Computed values

orthorhombic LiPt₄Au₂Cd [Pmmm]; WC; D(E) averaged from about 0.2 eV below to about 0.2 eV above E_F 0.496 states/eV per atom
WTeO3Se3 [Cmm2]; LDA; D(E) averaged from about 0.2 eV below to about 0.2 eV above E_F 0.601 states/eV per atom